Computed values

Crystal  Symmetry  Case  Theory  Result
Sn3Pb3C4Ge2  Pmm2  -1% [100] uniaxial strain  r²SCAN  longest distance from Ge to its first shell of neighbours 2.698 Å; mean transverse strain 0.211 %
epsilon1-Cu3Ge  Pmmn  -  r²SCAN  longest distance from Ge to its first shell of neighbours 2.668 Å
La4Ir3Ge  Pmm2  at 6 GPa  r²SCAN  longest distance from Ge to its first shell of neighbours 2.581 Å; change in volume -5.897 %
SnSi4Ge4C  Cm  (100) in-plane biaxial strain of +2.25%  r²SCAN  longest distance from Ge to its first shell of neighbours 2.640 Å; strain normal to the (100) plane -0.860 %
PdCo2PtGe2  Amm2  at 3 GPa  PBEsol  longest distance from Ge to its first shell of neighbours 2.914 Å; change in volume -1.544 %
CoPtIr2Ge2Si6  Pm  (001) in-plane biaxial strain of -1%  r²SCAN  longest distance from Ge to its first shell of neighbours 3.087 Å; strain normal to the (001) plane 1.502 %
Ru5Ge  Cmmm  -  r²SCAN  longest distance from Ge to its first shell of neighbours 2.781 Å
ordered Zr0.5Ti1.5CoNiGe2  Pm  at 1.5 GPa  r²SCAN  longest distance from Ge to its first shell of neighbours 2.749 Å; change in volume -0.870 %